DFT results

We ran PET-OMat-S (machine-learned potential) on Rb2AgMnF6 (Fm-3m) (+1.6% uniaxial strain along [111], other dimensions held) and found that its energy relative to the unstrained cell is 0.866 meV/atom and its uniaxial stress, positive in tension is 1.003 GPa.
We ran MACE-MPA-0+D3(BJ) (machine-learned potential) on MgCdPb2O4 (Pm) (+3.6% shear strain between [001] and [010]) and found that its energy relative to the unstrained cell is 0.333 meV/atom and its shear stress is 0.159 GPa.
We ran MEAM (force field) on fcc calcium (-3% uniaxial strain along [001], other dimensions held) and found that its energy relative to the unstrained cell is 2.978 meV/atom and its uniaxial stress, positive in tension is -0.746 GPa.
We ran SevenNet-0 (machine-learned potential) on Hf2ZrTiN4 (R3m) (+1.5% uniaxial strain along [11-20], other dimensions held) and found that its energy relative to the unstrained cell is 3.098 meV/atom and its uniaxial stress, positive in tension is 5.799 GPa.
We ran PET-OMat-S (machine-learned potential) on Ag3Cd (P63/mmc) (+2% uniaxial strain along [11-20], other dimensions held) and found that its energy relative to the unstrained cell is 2.357 meV/atom and its uniaxial stress, positive in tension is 1.913 GPa.
When lead chloride (PbCl2) (Fm-3m) (+3% uniaxial strain along [110], other dimensions held) is calculated with DFT (PBE), the energy relative to the unstrained cell is 3.608 meV/atom and the uniaxial stress, positive in tension is 1.431 GPa.
When Pt3S2Se4 (C2/m) (-2.4% biaxial strain in the (001) plane, other dimensions held) is calculated with PET-MAD-S 1.6+D3(BJ) (machine-learned potential) (remark: doubtful: it relaxed to a cell whose proportions differ from the given one's by over 8%), the energy relative to the unstrained cell is 14.60 meV/atom and the mean in-plane stress, positive in tension is -4.963 GPa.
When hafnium silicate (HfSiO4) (P-6m2) (+1% biaxial strain in the (10-10) plane) is calculated with r2SCAN+D3(BJ)-ATM, the energy relative to the unstrained cell is 1.669 meV/atom and the mean in-plane stress, positive in tension is 1.183 GPa.
When ZnCd3O4 (P-43m) (+1% biaxial strain in the (111) plane) is calculated with DFT (PBE), the energy relative to the unstrained cell is 1.281 meV/atom.
We ran r2SCAN meta-GGA on titanium dioxide (TiO2) (P3221) (+1.6% biaxial strain in the (0001) plane) and found that its energy relative to the unstrained cell is 2.018 meV/atom and its mean in-plane stress, positive in tension is 1.139 GPa.
When WCo7 (Pmm2) (+0.5% biaxial strain in the (100) plane) is calculated with PET-OMat-S (machine-learned potential), the energy relative to the unstrained cell is 0.592 meV/atom and the mean in-plane stress, positive in tension is 1.657 GPa.
We ran SevenNet-l3i5 (machine-learned potential) on tin monosulfide (SnS) (Pnma) (-1% uniaxial strain along [001]) and found that its energy relative to the unstrained cell is 0.118 meV/atom and its uniaxial stress, positive in tension is -0.150 GPa.